{"formula": "tetragonal Li₃RuO₄", "sg": "P4₁22", "xc": "r²SCAN", "magnetic moment per atom [μB per atom]": 0.00}